First-principles data

Formula & System & Functional & Remark & Total ionisation cross section σ$_{ion}$ for 15 eV electrons [Å²] & Total ionisation cross section σ$_{ion}$ for 20 eV electrons [Å²] & Total ionisation cross section σ$_{ion}$ for 30 eV electrons [Å²] & Total ionisation cross section σ$_{ion}$ for 50 eV electrons [Å²] & Total ionisation cross section σ$_{ion}$ for 70 eV electrons [Å²] & Total ionisation cross section σ$_{ion}$ for 100 eV electrons [Å²] \\
\hline
gaseous PO2Cl & name: chlorodioxophosphorus & binary-encounter-Bethe (BEB) theory on G0W0 levels//ωB97X-D3(BJ) & not checked against measurements & 0.393 & 2.07 & 4.82 & 7.46 & 8.26 & 8.32 \\
gaseous ReO2F3 & name: trifluorodioxorhenium & binary-encounter-Bethe (BEB) theory on G0W0 levels//ωB97X-D3(BJ) & not checked against measurements & 0.104 & 1.57 & 4.74 & 8.15 & 9.57 & 10.2 \\